Compound & Functional & Remark & Minimum adatom–Pd distance in the ground-state adsorption geometry [Å] & Adatom height at the lowest-energy site, relative to the outermost atom of the clean surface [Å] & Bader charge at the lowest-energy site [e] & Adatom local spin magnetic moment, magnitude, by Hirshfeld analysis at the energetically most favourable site [μ_B] \\
\hline
a single Sn adatom on Pd(100) & GGA-PBEsol & - & 2.60 & 1.72 & 0.65 & 0.00 \\
W/Pd(2 ML)/Ru(0001) (single adatom, pseudomorphic film) & r2SCAN+rVV10 & the added element's arrangement is assumed & 2.29 & 1.53 & 0.92 & 0.85 \\